Simulation summary

HSE06 on r²SCAN geometries gives a Ga atom (bonded to 4 O; 2.86 Å from the defect) at interstitial H (charge -1; as H on metal; nearest metals Ga at 1.7 Å, Ga at 1.8 Å, Ga at 2.7 Å, Ga at 2.9 Å and Zn at 3.2 Å) in amorphous multicomponent oxide with In, Ga and Zn cations in a mole ratio of 1:4:1 (remark: such values missed their lab check; a learned potential made the glass; usually not the lowest form at this charge; the sign means little, as η is near 1) a quadrupole interaction constant C_Q of the ⁷¹Ga nucleus of -13.5 MHz. HSE06 on r²SCAN geometries predicts that a Ga atom (neighbours O at 1.93, 1.96, 1.96, 2.01 and 2.23 Å; H at 1.64 Å; nearest metal Ga at 2.90 Å; 1.64 Å from the defect) at interstitial H (charge -1; as H on metal; nearest metals Ga at 1.6 Å, Ga at 2.0 Å, Ga at 2.7 Å, Ga at 2.9 Å and Ga at 2.9 Å) in amorphous Ga2O3 (remark: such values missed their lab check; a learned potential made the glass; usually not the lowest form at this charge) has a quadrupole interaction constant C_Q of the ⁷¹Ga nucleus of 24.0 MHz and an asymmetry parameter η of the electric field gradient tensor of 0.85. r²SCAN with semicore states gives a Ga atom (bonded to 4 O at 1.82 to 1.88 Å) (the 3rd highest in coupling of 4 such) in amorphous gallium zinc oxide with an atomic Ga:Zn ratio of 2:1 (quenched structure 3, no defects) (remark: such values missed their lab check; a learned potential made the glass) a quadrupole interaction constant C_Q of the ⁷¹Ga nucleus of -14.0 MHz. r²SCAN with semicore states gives a Ga atom (bonded to 5 O at 1.86 to 2.11 Å) in amorphous Ga-Zn oxide (Ga:Zn = 5:1) (defect-free, quenched sample 5) (remark: such values missed their lab check; a learned potential made the glass) a quadrupole interaction constant C_Q of the ⁷¹Ga nucleus of -18.2 MHz. LAK on r²SCAN geometries gives a Ga atom (bonded to 4 O at 1.82 to 1.88 Å) in amorphous indium gallium oxide with an atomic In:Ga ratio of 1:2 (quenched structure 3, no defects) (remark: such values missed their lab check; a learned potential made the glass) a quadrupole interaction constant C_Q of the ⁷¹Ga nucleus of -18.1 MHz.